{"compound": "the reaction SiF2N(CH3)2* → SiFN(CH3)2* + F* on Co/Si-terminated CoSi2(110)", "method": "r2SCAN+rVV10//rev-vdW-DF2", "remark": "not checked against measurements; the surface itself rearranges", "reaction energy (each species adsorbed separately) [eV]": 0.71}
{"compound": "reaction Hacac* → acac* + H* on Al-terminated Ni2Al3(10-11)", "system": "Hacac: acetylacetone (enol), acac: acetylacetonate", "method": "r2SCAN+rVV10//rev-vdW-DF2", "remark": "not checked against measurements", "reaction energy (each species adsorbed separately) [eV]": -0.85}
{"compound": "the reaction cyclo[CH(SiH)CHCHCHCH]* → (Cp)* + SiH* on Mo/Si-terminated tetragonal MoSi2(110)", "method": "rev-vdW-DF2", "remark": "not checked against measurements", "reaction energy (each species adsorbed separately) [eV]": 0.06}
{"compound": "H-elimination step cyclo[CH2CH2CH2CH2CH2CH2CH2CH2]* → cyclo[CH2CH2CH2CH2CH2CH2CH2CH]* + H* on an Rh(100) slab", "method": "optB88-vdW//rev-vdW-DF2", "remark": "not checked against measurements", "reaction energy (each species adsorbed separately) [eV]": 0.07}
{"compound": "fragmentation of adsorbed CHCCHCC into CHCC and CHC adspecies on Al-terminated NiAl(100)", "method": "rev-vdW-DF2", "remark": "not checked against measurements", "reaction energy (each species adsorbed separately) [eV]": -0.02}
{"compound": "cyclo[C(CH2CH)CHCHCHCH]* + O* → cyclo[C(CH2C)CHCHCHCH]* + OH* on Ir(100)", "method": "RPBE//rev-vdW-DF2", "remark": "not checked against measurements", "reaction energy (each species adsorbed separately) [eV]": -0.17}
{"compound": "Al(CH3)F2* → Al(CH3)F* + F* on Al/Ru-terminated RuAl(110)", "method": "rev-vdW-DF2", "remark": "this method puts whole depositions too far uphill", "reaction energy (each species adsorbed separately) [eV]": 0.57}
{"compound": "the reaction Cu(Me-amd)* + H* → Cu* + HMe-amd* on Al/Cu-terminated η2-CuAl(001) (axes b < c < a)", "system": "HMe-amd: N,N'-dimethylacetamidine, Me-amd: N,N'-dimethylacetamidinate", "method": "r2SCAN+rVV10//rev-vdW-DF2", "remark": "this method puts whole depositions too far uphill", "reaction energy (each species adsorbed separately) [eV]": 0.39}
{"compound": "reaction of adsorbed NH3 with adsorbed Br to give adsorbed NH2 and adsorbed HBr on Mo(321) pre-covered with 6.3 Br atoms per nm²", "system": "in-plane cell area 1.11 nm²", "method": "rev-vdW-DF2", "remark": "not checked against measurements; the layer rearranges into a higher form than its reference, and a lower one may exist", "reaction energy (each species adsorbed separately) [eV]": 1.28}
{"compound": "non-crystalline SiOₓ of composition x = 1.5 (Si44O66 cell)", "system": "reaction Si-O + H2 → Si-H + H-O of one molecule with one Si-O bond, at one 1.65 Å bond picked for a low product, with the attacked Si bonded to 2 O and 2 Si, and the leaving O to 2 Si at an angle of 153° to the bond", "method": "r2SCAN on r2SCAN+rVV10 geometries", "remark": "the same calculation in r2SCAN+rVV10 missed its lab check on reaction energies; the glass is a bond-switching model", "reaction energy (from the free gas and the empty glass, negative if favourable) [eV]": 0.70}
{"compound": "bixbyite Y2O3(111) after fluorination to 3.1 bridging F atoms per nm²", "system": "etch step *YF + *O + HF(g) + HF(g) → *YF-F + *O-H + HF(g) (HF splitting its H-F bond over YF and O, with a second HF as the proton's relay), at a site with one Y that starts bonded to O at 2.21, O at 2.27, O at 2.30, O at 2.32, O at 2.34 and F at 2.40 Å, 1.94 nm² cell", "method": "rev-vdW-DF2//r2SCAN+rVV10", "remark": "not checked against measurements", "reaction energy (from the separated reactants to the separated products) [eV]": -1.40, "reaction energy (from the separated reactants to the separated products, at the best site found) [eV]": -1.49, "reaction energy (from the separated reactants to the adsorbed products, before desorption) [eV]": -2.11, "desorption energy of the gaseous product [eV]": 0.71}
{"compound": "otherwise clean GaAs(001)-β2(2×4) surface", "system": "reaction Al(CH3)2* → AlCH3* + CH3* (decomposition of an adsorbed fragment; the group's CH3 moves to a surface Ga atom that is two bonds from its site, and its Al atom bonds to a surface As atom that is bonded to its site) at a threefold atom at the trench's edge and the dimer atom that it bears (Ga-CH3 and As-Al(CH3)2), A = 2.55 nm² per surface cell", "method": "rev-vdW-DF2//r2SCAN+rVV10", "remark": "not checked against measurements; the surface rearranged as it relaxed", "reaction energy [eV]": 0.58}
{"compound": "the reaction AlH2Br* → AlH2* + Br* on Al-terminated D023-ZrAl3(110)", "method": "r2SCAN+rVV10//rev-vdW-DF2", "remark": "this method puts whole depositions too far uphill", "reaction energy (each species adsorbed separately) [eV]": 0.15}
{"compound": "the reaction SiBrI2* → SiBrI* + I* on Si-terminated Mo5Si3(110)", "method": "RPBE//rev-vdW-DF2", "remark": "not checked against measurements", "reaction energy (each species adsorbed separately) [eV]": -1.34}
{"compound": "the reaction Ru(CH3C(CH)CHC(CH2)CH3)* → Ru* + CH3C(CH)CHC(CH2)CH3* on Ru(10-15) precovered with 13.3 O per nm²", "system": "1.35 nm² cell", "method": "rev-vdW-DF2", "remark": "this method puts whole depositions too far uphill; the layer rearranges into a higher form than its reference, and a lower one may exist; the search may have missed a lower arrangement of the layer", "reaction energy (each species adsorbed separately) [eV]": 0.50}
{"compound": "reaction Ti(CH3CH(CH3)O)3* → TiO(CH3CH(CH3)O)2* + CH3CHCH3* on N/Ti-terminated TiN(100)", "method": "rev-vdW-DF2", "remark": "this method puts whole depositions too far uphill", "reaction energy (each species adsorbed separately) [eV]": -0.62}